At the PBEsol level, a (11-20) film of LaFe2Si (about 8 Å thick (on the ordered crystal's own axes)) shows a density of states within about 0.2 eV of the Fermi energy of 0.941 states/eV per atom, a spin polarisation of the electronic states near the Fermi level of -16.95 % and a highest spin magnetic moment among all atomic sites of 1.505 μ_B.
At the PBEsol level, LaPdAs [P63/mmc] shows a density of states within about 0.2 eV of the Fermi energy of 0.464 states/eV per atom.